{"formula": "aminated monoclinic HfO2(001), with 3.8 bridging NH2 and 3.8 bridging OH per nm², then modified (added HCl: 5.7 per nm²)", "case": "recoil ejection of Cl from the surface, kick along the outward normal to the Cl atom, which has no covalent bonds to the surface and lies 0.08 Å below the highest atom, 1.06 nm² cell at 0 K", "xc": "r2SCAN", "remark": "on a coarse k-mesh that may miss the band edges", "calculated band gap of the slab (before the kick) [eV]": 3.61}